Computed values

Formula & Space group & Functional & Result \\
\hline
SrSeF6 & Fm-3m, No. 225 & HSE06 & calculated Eg (direct) 5.94 eV \\
ZnRh2O4 spinel & - & PBE & E_f -0.91 eV atom⁻¹ \\